Compound & Symmetry & Theory & Result \\
\hline
copper aluminum silicide Cu$_{5}$Al$_{2}$Si & Pbam, no. 55 & r2SCAN meta-GGA & field gradient Vzz (Al) -0.51 ×10²¹ V/m²; field gradient's asymmetry (Al) 0.86; quadrupole coupling size (Al) 1.80 MHz; highest NQR line (Al) 0.487 MHz; field gradient Vzz (Si) 1.57 ×10²¹ V/m²; field gradient's asymmetry (Si) 0.27 \\
Mn3Ru4Al & Pmmm & r2SCAN meta-GGA & field gradient Vzz (Al) -0.49 ×10²¹ V/m²; field gradient's asymmetry (Al) 0.83; quadrupole coupling size (Al) 1.74 MHz; highest NQR line (Al) 0.474 MHz \\
cesium lead manganese chloride CsPbMnCl$_{6}$ & P1, no. 1 & r2SCAN+U+rVV10 & field gradient Vzz (Cs) -2.39 ×10²¹ V/m²; field gradient's asymmetry (Cs) 0.63; quadrupole coupling size (Cs) 0.198 MHz; highest NQR line (Cs) 0.041 MHz; field gradient Vzz (Pb) 17.3 ×10²¹ V/m²; field gradient's asymmetry (Pb) 0.50 \\
intermetallic Ca$_{3}$Ag$_{8}$Sn & R3m, no. 160 & r2SCAN meta-GGA & field gradient Vzz (Sn) 0.22 ×10²¹ V/m²; field gradient's asymmetry (Sn) 0.00 \\
CsNbBr$_{3}$Cl$_{3}$ & R3m, no. 160 & r2SCAN+rVV10 & field gradient Vzz (Cs) -0.92 ×10²¹ V/m²; field gradient's asymmetry (Cs) 0.00; quadrupole coupling size (Cs) 0.076 MHz; highest NQR line (Cs) 0.016 MHz; field gradient Vzz (Nb) -0.112 ×10²¹ V/m²; field gradient's asymmetry (Nb) 0.00 \\
Pd4CuAg4 & I4/mmm & r2SCAN meta-GGA & field gradient Vzz (Pd) 1.49 ×10²¹ V/m²; field gradient's asymmetry (Pd) 0.48; quadrupole coupling size (Pd) 23.8 MHz; highest NQR line (Pd) 6.85 MHz; field gradient Vzz (Cu) 1.43 ×10²¹ V/m²; field gradient's asymmetry (Cu) 0.00 \\
V5Cr4Pd & P4/mmm & r2SCAN meta-GGA & field gradient Vzz (Pd) -4.89 ×10²¹ V/m²; field gradient's asymmetry (Pd) 0.00; quadrupole coupling size (Pd) 78.1 MHz; highest NQR line (Pd) 23.4 MHz \\
MnH2Te2 & C2/m & r2SCAN+rVV10 & field gradient Vzz (Mn) -0.82 ×10²¹ V/m²; field gradient's asymmetry (Mn) 0.10; quadrupole coupling size (Mn) 6.52 MHz; highest NQR line (Mn) 1.95 MHz; field gradient Vzz (H) 3.22 ×10²¹ V/m²; field gradient's asymmetry (H) 0.00 \\